Computed values

Task: estimate the DFT-HSE06 result for ordered Cs0.5Rb0.25K0.25Cl (P4/mmm, #123).
Answer: calculated Eg (direct) 6.52 eV

Task: estimate the DFT-HSE06 result for ZnTeO4 (P2/c, #13).
Answer: calculated Eg (direct) 3.22 eV, crystallographic density Dx 6.35 g cm⁻³ and decomposition energy (negative if stable) -14 meV/atom

Task: estimate the DFT-HSE06 result for ScI3 (P6_3/mcm, #193).
Answer: calculated Eg (direct) 2.09 eV

Q: What does DFT-HSE06 give for CdCN2 (R-3m, #166)?
A: The calculated Eg (direct) is 3.70 eV.

Q: What does DFT-HSE06 give for NaCdF3 (R3c, #161)?
A: The calculated Eg (direct) is 5.62 eV.

Q: What does HSE06+D3 give for NaPS2 (C2/c, #15)?
A: The calculated Eg (direct) is 2.58 eV and the crystallographic density Dx is 2.22 g cm⁻³.

Task: estimate the DFT-HSE06 result for Sc2CI2 (P-3m1, #164).
Answer: calculated Eg (direct) 1.97 eV

Q: What does DFT-HSE06 give for Rb2PdCl6 (P-3m1, #164)?
A: The calculated Eg (direct) is 2.44 eV.

Q: What does DFT-HSE06 give for RaSrHfSnO6 (Pmmm, #47)?
A: The calculated Eg (direct) is 5.16 eV, the crystallographic density Dx is 8.29 g cm⁻³ and the decomposition energy (negative if stable) is 25 meV/atom.

Task: estimate the DFT-HSE06 result for SrMgH4 (Cmc2_1, #36).
Answer: calculated Eg (direct) 4.20 eV

Q: What does DFT-r2SCAN give for RbAgBi2O4 (P-3m1, #164)?
A: The calculated Eg (direct) is 2.40 eV.

Q: What does r2SCAN+rVV10 give for TlHCl2 (I4/mcm, #140)?
A: The calculated Eg (direct) is 3.03 eV.